* bare RuAl(110), surface Al atom (bonded to 6 Ru and 3 Al, and to 2 Si of the adsorbate; level with the adsorbate-free surface's top heavy atom) beside reacted trisilylamine (split into H4NSi3 (on Al and Ru) and 5 × H (on Ru)), coverage 1.00 per nm²: r2SCAN ΔSCF on r2SCAN+rVV10 geometries (remark: its lab check passed, but had no case like this; other products may be lower) Al 2p3/2 relative binding energy (substrate line set to zero) 0.58 eV, initial-state component of the Al 2p3/2 binding energy shift with respect to the substrate line 0.59 eV, Al 2p3/2 core-level shift from the substrate line (final-state part only) -0.01 eV
* bare NiAl(110) surface, surface Al atom (bonded to 6 Ni and 2 Al, and to N of the adsorbate; 0.6 Å above the adsorbate-free surface's top heavy atom) beside intact adsorbed HfCp(NMe2)3, coverage 1.08 per nm²: RPBE ΔSCF on r2SCAN+rVV10 geometries (remark: its lab check passed, but had no case like this) Al 2p3/2 relative binding energy (substrate line set to zero) 0.30 eV